First-principles data

With MPB, on r2SCAN with the gap of HSE06, we obtain for AgHg2GaS4 (Pmn2_1, No. 31) a shortest wavelength with anomalous dispersion in a waveguide of 1249 nm.
With MPB, on r2SCAN with the gap of HSE06, we obtain for Ti9SnO20 (C2/m) a shortest wavelength with anomalous dispersion in a waveguide of 638 nm.
With MPB, on r2SCAN+rVV10 with the gap of HSE06, we obtain for ZnB2C8N8 (P-3m1, No. 164) a shortest wavelength with anomalous dispersion in a waveguide of 737 nm.
Calculations on Ruddlesden-Popper Ba4Zr3S10 (I4/mmm, No. 139) with MPB, on r2SCAN+rVV10 with the gap of HSE06 (remark: the shortest wavelength that was tried) yield a shortest wavelength with anomalous dispersion in a waveguide of 1161 nm.
With MPB, on r2SCAN, we obtain for HgTeO4 (C2/c) (gap: own) a shortest wavelength with anomalous dispersion in a waveguide of 796 nm.
With MPB, on r2SCAN with the gap of HSE06, we obtain for ordered Ga0.25Al0.75As (P-43m, No. 215) a shortest wavelength with anomalous dispersion in a waveguide of 745 nm.
Calculations on SrZrGeO5 (C2/c) with MPB, on r2SCAN with the gap of HSE06 yield a shortest wavelength with anomalous dispersion in a waveguide of 631 nm.
With MPB, on r2SCAN with the gap of G0W0 from r2SCAN, we obtain for LaWBO6 (P2_1, No. 4) (gap: G0W0) a shortest wavelength with anomalous dispersion in a waveguide of 557 nm.
Calculations on Ba3Sc4O9 (R-3m, No. 166) with MPB, on r2SCAN with the gap of HSE06 yield a shortest wavelength with anomalous dispersion in a waveguide of 608 nm.
With MPB, on r2SCAN with the gap of HSE06, we obtain for CaBiTaO5 (Pbca) a shortest wavelength with anomalous dispersion in a waveguide of 645 nm.
With MPB, on r2SCAN+rVV10 with the gap of HSE06, we obtain for RbCdGeAs2 (P-1) (remark: the shortest wavelength that was tried) a shortest wavelength with anomalous dispersion in a waveguide of 1023 nm.